First-principles data

r2SCAN meta-GGA gives W₃FeB₃ (Cmcm, No. 63) a magnetic moment per atom of 0.22 μB per atom.
r2SCAN meta-GGA gives Sn₂GeOsS₄ (P1, No. 1) a magnetic moment per atom of 0.00 μB per atom.
r2SCAN meta-GGA gives CrMn₄Cu₂Al₅Si₆ (R3̄m, No. 166) (remark: the magnetic order is undecided) a magnetic moment per atom of 0.00 μB per atom.
r2SCAN meta-GGA predicts that Co₃Be₅B (P6̄2m, No. 189) has a magnetic moment per atom of 0.25 μB per atom.
r²SCAN+rVV10 predicts that CaSn4Te5 (P4/mmm) has a magnetic moment per atom of 0.00 μB per atom.
r2SCAN meta-GGA predicts that Sc2Zr (Cmcm) (remark: the magnetic order is undecided) has a magnetic moment per atom of 0.21 μB per atom.
rev-vdW-DF2 gives HfNb₂B₂N₂ (R3̄m, No. 166) a magnetic moment per atom of 0.00 μB per atom.
r2SCAN meta-GGA predicts that In₂PS (P6̄m2, No. 187) has a magnetic moment per atom of 0.00 μB per atom.
r2SCAN meta-GGA gives Rb₃Sc(PO₄)₂ (P3̄m1, No. 164) a magnetic moment per atom of 0.00 μB per atom.
optB86b-vdW predicts that HgZn₂Al₂ (Immm, No. 71) has a magnetic moment per atom of 0.00 μB per atom.
GGA-PBEsol predicts that TiW₂O₆F₃ (P3m1, No. 156) has a magnetic moment per atom of 0.00 μB per atom.
r²SCAN+rVV10 predicts that ScPd₂Sb (Fm3̄m, No. 225) has a magnetic moment per atom of 0.00 μB per atom.
r2SCAN meta-GGA gives BaPbHf₂(BO₃)₄ (P1̄, No. 2) a magnetic moment per atom of 0.00 μB per atom.
r2SCAN meta-GGA gives MgAl (Pm-3m) a magnetic moment per atom of 0.00 μB per atom.
HSE06 hybrid DFT gives ZnAl₄P₄S (P3m1, No. 156) a magnetic moment per atom of 0.00 μB per atom.
r2SCAN meta-GGA gives V₄CP₃ (P3̄m1, No. 164) a magnetic moment per atom of 0.00 μB per atom.
r2SCAN meta-GGA predicts that Sc2MgB6 (Pbam) has a magnetic moment per atom of 0.00 μB per atom.
r2SCAN meta-GGA predicts that germanium(II) telluride (GeTe) (P2₁3, No. 198) has a magnetic moment per atom of 0.00 μB per atom.
r²SCAN+U gives BaCu10O6 (P42212) a magnetic moment per atom of 0.00 μB per atom.
HSE06 hybrid DFT predicts that B2AsP (P-42c) has a magnetic moment per atom of 0.00 μB per atom.
r2SCAN meta-GGA predicts that Mg₂Zr₇N₉ (P3̄m1, No. 164) has a magnetic moment per atom of 0.00 μB per atom.
r2SCAN meta-GGA predicts that KMn4As3 (P4/mmm) has a magnetic moment per atom of 0.00 μB per atom.
r2SCAN meta-GGA predicts that GaSi2P (I-42d) has a magnetic moment per atom of 0.00 μB per atom.
GGA-PBEsol predicts that Zr₂Sn (P6₃/mmc, No. 194) has a magnetic moment per atom of 0.00 μB per atom.